{"compound": "TiMnFe4", "space_group": "F-43m", "system": "(111)-oriented surface", "method": "DFT-r2SCAN", "E_surf [J m⁻²]": 2.29}
{"compound": "stannite Cu2ZnSiS4", "space_group": "I-42m", "system": "(001) surface", "method": "DFT-r2SCAN", "E_surf [J m⁻²]": 0.51}